DFT results

| compound | symmetry | method | result |
|---|---|---|---|
| BaMg6Sn6 | Immm, orthorhombic | r2SCAN | interband ε2 (0.5 eV) 80; interband ε2 (0.75 eV) 47; interband ε2 (1 eV) 31; interband ε2 (1.25 eV) 30; interband ε2 (1.5 eV) 30; interband ε2 (2 eV) 32 |
| MgNiPdAl | F-43m | r2SCAN | interband ε2 (3 eV) 9.2; interband ε2 (5 eV) 6.6 |